cobalt aluminide (CoAl) (space group P2$_1$3, cubic), (001) facet, thickness t = 9.1 Å by DFT (LDA) → magnetic moment per atom 0.19 μB/atom